Calculated properties

We ran r2SCAN shifted to the HSE06 gap + SOC on BiAlPd2Hf2 (I-42d) and found that its long-wavelength index of refraction is 4.43, its electronic contribution to the dielectric constant is 19.6, its refractive index at 589 nm is 5.01, its long-wavelength birefringence is 0.040, its optical birefringence at 589 nm is 0.317 and its photon energy hν at the 1 per micron onset of direct absorption is 1.01 eV. We ran r2SCAN+rVV10 shifted to the HSE06 gap on Tl6SBr4 (P4/mnc) and found that its long-wavelength index of refraction is 2.55, its electronic contribution to the dielectric constant is 6.50, its refractive index at 589 nm is 2.85, its long-wavelength birefringence is 0.106, its optical birefringence at 589 nm is 0.309 and its photon energy hν at the 1 per micron onset of direct absorption is 2.22 eV. We ran r2SCAN shifted to the HSE06 gap on RbCeON (R3m) and found that its long-wavelength index of refraction is 2.24, its electronic contribution to the dielectric constant is 5.01, its refractive index at 589 nm is 2.39, its long-wavelength birefringence is 0.299, its optical birefringence at 589 nm is 0.392 and its Abbe value is 8.9. We ran r2SCAN+rVV10 shifted to the HSE06 gap on ErTbCl6 (C2) and found that its long-wavelength index of refraction is 1.74, its electronic contribution to the dielectric constant is 3.01, its refractive index at 589 nm is 1.76, its long-wavelength birefringence is 0.030, its optical birefringence at 589 nm is 0.032 and its Abbe value is 39. We ran r2SCAN shifted to the HSE06 gap on YCeO2Te (I4mm) and found that its long-wavelength index of refraction is 2.33, its electronic contribution to the dielectric constant is 5.44, its refractive index at 589 nm is 2.44, its long-wavelength birefringence is 0.144, its optical birefringence at 589 nm is 0.171 and its photon energy hν at the 1 per micron onset of direct absorption is 2.65 eV. When BaGe2F6 (C2/c) is calculated with r2SCAN shifted to the HSE06 gap, the long-wavelength index of refraction is 1.60, the electronic contribution to the dielectric constant is 2.57, the refractive index at 589 nm is 1.63, the long-wavelength birefringence is 0.022, the optical birefringence at 589 nm is 0.025 and the Abbe value is 37. We ran r2SCAN shifted to the HSE06 gap on Sc2CaSiN4 (Cmcm) and found that its long-wavelength index of refraction is 2.43, its electronic contribution to the dielectric constant is 5.93, its refractive index at 589 nm is 2.56, its long-wavelength birefringence is 0.116, its optical birefringence at 589 nm is 0.153 and its photon energy hν at the 1 per micron onset of direct absorption is 2.77 eV. When Tc2PdTlO8 (P-1) is calculated with r2SCAN shifted to the HSE06 gap, the long-wavelength index of refraction is 2.69, the electronic contribution to the dielectric constant is 7.26, the refractive index at 589 nm is 2.51, the long-wavelength birefringence is 0.930, the optical birefringence at 589 nm is 0.186 and the photon energy hν at the 1 per micron onset of direct absorption is 1.37 eV.